Simulation summary

crystal	symmetry	functional	result
WC-type ZrS	-	r2SCAN	plasma frequency 1.02 eV; Fermi velocity vF (rms) 3.17 ×10⁵ m/s; resistivity–mean free path product (ρλ) 182 ×10⁻¹⁶ Ω m²; ωp,min 1.00 eV; largest principal value of ωp 1.05 eV; figure of merit ρλ along the optimal transport axis 176 ×10⁻¹⁶ Ω m²
Rh2AgSn2	P4/mbm	r2SCAN	plasma frequency 4.20 eV; Fermi velocity vF (rms) 6.15 ×10⁵ m/s; resistivity–mean free path product (ρλ) 20.3 ×10⁻¹⁶ Ω m²; ωp,min 4.17 eV; largest principal value of ωp 4.22 eV; figure of merit ρλ along the optimal transport axis 19.1 ×10⁻¹⁶ Ω m²
HoPdIn	P-62m	r2SCAN	plasma frequency 3.75 eV; Fermi velocity vF (rms) 3.76 ×10⁵ m/s; resistivity–mean free path product (ρλ) 16.2 ×10⁻¹⁶ Ω m²; ωp,min 2.89 eV; largest principal value of ωp 5.05 eV; figure of merit ρλ along the optimal transport axis 9.56 ×10⁻¹⁶ Ω m²
CrNi9In2	P4/mmm	r2SCAN	plasma frequency 2.71 eV; Fermi velocity vF (rms) 1.96 ×10⁵ m/s; resistivity–mean free path product (ρλ) 18.1 ×10⁻¹⁶ Ω m²; ωp,min 2.23 eV; largest principal value of ωp 2.92 eV; figure of merit ρλ along the optimal transport axis 15.5 ×10⁻¹⁶ Ω m²
dhcp Pr	P63/mmc	r2SCAN	plasma frequency 4.07 eV; Fermi velocity vF (rms) 4.30 ×10⁵ m/s; resistivity–mean free path product (ρλ) 13.5 ×10⁻¹⁶ Ω m²; ωp,min 3.84 eV; largest principal value of ωp 4.50 eV; figure of merit ρλ along the optimal transport axis 12.2 ×10⁻¹⁶ Ω m²
SrCrRuP2	I-4m2	r2SCAN	plasma frequency 3.47 eV; Fermi velocity vF (rms) 5.18 ×10⁵ m/s; resistivity–mean free path product (ρλ) 21.6 ×10⁻¹⁶ Ω m²; ωp,min 1.34 eV; largest principal value of ωp 4.14 eV; figure of merit ρλ along the optimal transport axis 15.2 ×10⁻¹⁶ Ω m²
TaNb6Mo3	P21/m	r2SCAN	plasma frequency 5.49 eV; Fermi velocity vF (rms) 4.59 ×10⁵ m/s; resistivity–mean free path product (ρλ) 8.33 ×10⁻¹⁶ Ω m²; ωp,min 5.45 eV; largest principal value of ωp 5.56 eV; figure of merit ρλ along the optimal transport axis 8.05 ×10⁻¹⁶ Ω m²
Sc3MgZn4	I4/mmm	r2SCAN	plasma frequency 3.42 eV; Fermi velocity vF (rms) 4.56 ×10⁵ m/s; resistivity–mean free path product (ρλ) 21.2 ×10⁻¹⁶ Ω m²; ωp,min 3.34 eV; largest principal value of ωp 3.58 eV; figure of merit ρλ along the optimal transport axis 18.3 ×10⁻¹⁶ Ω m²
GdHg	Pm-3m	r2SCAN	plasma frequency 4.58 eV; Fermi velocity vF (rms) 5.65 ×10⁵ m/s; resistivity–mean free path product (ρλ) 15.2 ×10⁻¹⁶ Ω m²; spin polarization P of the electric current -38 %
InZrS2	R-3m	r2SCAN+rVV10	plasma frequency 4.33 eV; Fermi velocity vF (rms) 6.24 ×10⁵ m/s; resistivity–mean free path product (ρλ) 17.4 ×10⁻¹⁶ Ω m²; ωp,min 2.22 eV; largest principal value of ωp 5.06 eV; figure of merit ρλ along the optimal transport axis 12.9 ×10⁻¹⁶ Ω m²
Ag2Ga6Al	R3	r2SCAN	plasma frequency 7.01 eV; Fermi velocity vF (rms) 9.88 ×10⁵ m/s; resistivity–mean free path product (ρλ) 10.7 ×10⁻¹⁶ Ω m²; ωp,min 6.97 eV; largest principal value of ωp 7.04 eV; figure of merit ρλ along the optimal transport axis 10.6 ×10⁻¹⁶ Ω m²
Y8Sb3Te4	C2/m	r2SCAN+rVV10	plasma frequency 2.78 eV; Fermi velocity vF (rms) 4.51 ×10⁵ m/s; resistivity–mean free path product (ρλ) 31.4 ×10⁻¹⁶ Ω m²; ωp,min 2.52 eV; largest principal value of ωp 3.04 eV; figure of merit ρλ along the optimal transport axis 26.7 ×10⁻¹⁶ Ω m²
Na2Cu2PuTe4	C2/m	r2SCAN+rVV10	plasma frequency 1.50 eV; Fermi velocity vF (rms) 2.54 ×10⁵ m/s; resistivity–mean free path product (ρλ) 74.6 ×10⁻¹⁶ Ω m²; ωp,min 0.23 eV; largest principal value of ωp 2.57 eV; figure of merit ρλ along the optimal transport axis 25.6 ×10⁻¹⁶ Ω m²
Nb4AgAu5	P4/mmm	r2SCAN	plasma frequency 5.66 eV; Fermi velocity vF (rms) 5.85 ×10⁵ m/s; resistivity–mean free path product (ρλ) 9.47 ×10⁻¹⁶ Ω m²; ωp,min 2.79 eV; largest principal value of ωp 6.65 eV; figure of merit ρλ along the optimal transport axis 6.98 ×10⁻¹⁶ Ω m²
Ti3Mn4Ge4	Immm	r2SCAN	plasma frequency 2.30 eV; Fermi velocity vF (rms) 2.41 ×10⁵ m/s; resistivity–mean free path product (ρλ) 24.4 ×10⁻¹⁶ Ω m²; ωp,min 1.61 eV; largest principal value of ωp 2.88 eV; figure of merit ρλ along the optimal transport axis 16.4 ×10⁻¹⁶ Ω m²
HfNb2Sb	Cmcm	r2SCAN	plasma frequency 3.36 eV; Fermi velocity vF (rms) 4.16 ×10⁵ m/s; resistivity–mean free path product (ρλ) 19.8 ×10⁻¹⁶ Ω m²; ωp,min 2.46 eV; largest principal value of ωp 3.94 eV; figure of merit ρλ along the optimal transport axis 14.5 ×10⁻¹⁶ Ω m²
YZn2In2	I4/mmm	r2SCAN	plasma frequency 4.61 eV; Fermi velocity vF (rms) 9.05 ×10⁵ m/s; resistivity–mean free path product (ρλ) 22.4 ×10⁻¹⁶ Ω m²; ωp,min 3.50 eV; largest principal value of ωp 5.07 eV; figure of merit ρλ along the optimal transport axis 19.4 ×10⁻¹⁶ Ω m²
CoPt9Al2	P4/mmm	r2SCAN	plasma frequency 4.82 eV; Fermi velocity vF (rms) 4.31 ×10⁵ m/s; resistivity–mean free path product (ρλ) 9.85 ×10⁻¹⁶ Ω m²; ωp,min 4.21 eV; largest principal value of ωp 5.10 eV; figure of merit ρλ along the optimal transport axis 8.86 ×10⁻¹⁶ Ω m²
Sr2NiCuSb2	P-6m2	r2SCAN+rVV10	plasma frequency 3.05 eV; Fermi velocity vF (rms) 4.37 ×10⁵ m/s; resistivity–mean free path product (ρλ) 27.7 ×10⁻¹⁶ Ω m²; ωp,min 0.60 eV; largest principal value of ωp 3.72 eV; figure of merit ρλ along the optimal transport axis 19.6 ×10⁻¹⁶ Ω m²
La3Pd4Ga2	C2/m	r2SCAN	plasma frequency 3.15 eV; Fermi velocity vF (rms) 3.85 ×10⁵ m/s; resistivity–mean free path product (ρλ) 20.7 ×10⁻¹⁶ Ω m²; ωp,min 2.40 eV; largest principal value of ωp 3.96 eV; figure of merit ρλ along the optimal transport axis 14.6 ×10⁻¹⁶ Ω m²
ScMgIn	P3m1	r2SCAN	plasma frequency 3.20 eV; Fermi velocity vF (rms) 4.08 ×10⁵ m/s; resistivity–mean free path product (ρλ) 20.9 ×10⁻¹⁶ Ω m²; ωp,min 3.18 eV; largest principal value of ωp 3.21 eV; figure of merit ρλ along the optimal transport axis 20.8 ×10⁻¹⁶ Ω m²
Hf3Cu2In3	P-62m	r2SCAN	plasma frequency 2.61 eV; Fermi velocity vF (rms) 2.91 ×10⁵ m/s; resistivity–mean free path product (ρλ) 23.3 ×10⁻¹⁶ Ω m²; ωp,min 2.43 eV; largest principal value of ωp 2.93 eV; figure of merit ρλ along the optimal transport axis 20.7 ×10⁻¹⁶ Ω m²
Ta6NbPt	Amm2	r2SCAN	plasma frequency 4.81 eV; Fermi velocity vF (rms) 4.31 ×10⁵ m/s; resistivity–mean free path product (ρλ) 10.5 ×10⁻¹⁶ Ω m²; ωp,min 4.09 eV; largest principal value of ωp 5.48 eV; figure of merit ρλ along the optimal transport axis 8.46 ×10⁻¹⁶ Ω m²
Sr2AgAu	P21/m	r2SCAN	plasma frequency 3.98 eV; Fermi velocity vF (rms) 5.40 ×10⁵ m/s; resistivity–mean free path product (ρλ) 18.3 ×10⁻¹⁶ Ω m²; ωp,min 3.47 eV; largest principal value of ωp 4.74 eV; figure of merit ρλ along the optimal transport axis 13.6 ×10⁻¹⁶ Ω m²
CaCu3V4O12	R-3	r2SCAN+U	plasma frequency 0.43 eV; Fermi velocity vF (rms) 1.18 ×10⁵ m/s; resistivity–mean free path product (ρλ) 355 ×10⁻¹⁶ Ω m²; ωp,min 0.42 eV; largest principal value of ωp 0.45 eV; figure of merit ρλ along the optimal transport axis 353 ×10⁻¹⁶ Ω m²
Ni6CuZn5	Immm	r2SCAN	plasma frequency 5.39 eV; Fermi velocity vF (rms) 6.70 ×10⁵ m/s; resistivity–mean free path product (ρλ) 11.7 ×10⁻¹⁶ Ω m²; ωp,min 4.51 eV; largest principal value of ωp 6.64 eV; figure of merit ρλ along the optimal transport axis 7.80 ×10⁻¹⁶ Ω m²
Ti8MnPd3	P4/mmm	r2SCAN	plasma frequency 3.67 eV; Fermi velocity vF (rms) 3.18 ×10⁵ m/s; resistivity–mean free path product (ρλ) 12.1 ×10⁻¹⁶ Ω m²; ωp,min 1.48 eV; largest principal value of ωp 4.37 eV; figure of merit ρλ along the optimal transport axis 8.56 ×10⁻¹⁶ Ω m²
Ba2Pt6SnAs	C2/m	r2SCAN	plasma frequency 3.18 eV; Fermi velocity vF (rms) 5.36 ×10⁵ m/s; resistivity–mean free path product (ρλ) 27.7 ×10⁻¹⁶ Ω m²; ωp,min 2.42 eV; largest principal value of ωp 3.57 eV; figure of merit ρλ along the optimal transport axis 22.2 ×10⁻¹⁶ Ω m²
URh6Pb	P4/mmm	r2SCAN	plasma frequency 4.15 eV; Fermi velocity vF (rms) 3.71 ×10⁵ m/s; resistivity–mean free path product (ρλ) 11.0 ×10⁻¹⁶ Ω m²; ωp,min 4.14 eV; largest principal value of ωp 4.15 eV; figure of merit ρλ along the optimal transport axis 11.0 ×10⁻¹⁶ Ω m²
Ba2YSe3	C2/m	r2SCAN+rVV10	plasma frequency 3.17 eV; Fermi velocity vF (rms) 6.24 ×10⁵ m/s; resistivity–mean free path product (ρλ) 31.0 ×10⁻¹⁶ Ω m²; ωp,min 3.01 eV; largest principal value of ωp 3.26 eV; figure of merit ρλ along the optimal transport axis 29.5 ×10⁻¹⁶ Ω m²
MgAg7Al4	P-3m1	r2SCAN	plasma frequency 7.30 eV; Fermi velocity vF (rms) 13.1 ×10⁵ m/s; resistivity–mean free path product (ρλ) 12.3 ×10⁻¹⁶ Ω m²; ωp,min 6.88 eV; largest principal value of ωp 7.50 eV; figure of merit ρλ along the optimal transport axis 11.6 ×10⁻¹⁶ Ω m²
Y2Ir2Al	Immm	r2SCAN	plasma frequency 3.49 eV; Fermi velocity vF (rms) 4.60 ×10⁵ m/s; resistivity–mean free path product (ρλ) 20.7 ×10⁻¹⁶ Ω m²; ωp,min 2.37 eV; largest principal value of ωp 4.87 eV; figure of merit ρλ along the optimal transport axis 12.2 ×10⁻¹⁶ Ω m²